DFT results

1. Co5Y3B2 (P4/mbm, no. 127): DFT-r2SCAN maximum spin moment within an atomic sphere 1.00 μ_B, average spin splitting within 1 eV below the valence band maximum 0.020 eV, mean spin-splitting energy over the first 1 eV of the unoccupied bands 0.039 eV